| Compound | Case | Method | Remark | Segregation energy from its most stable form, off the lattice sites beside an empty Si site, in bulk NiSi2 (negative if bound) (most stable site) [eV] |
|---|---|---|---|---|
| W-for-Si substitution at the Σ5 (310)[001] STGB of fluorite NiSi₂ | one impurity atom per 0.92 nm² | RPBE | not checked against measurements; the solute relaxes over 1 Å off that site | -0.79 |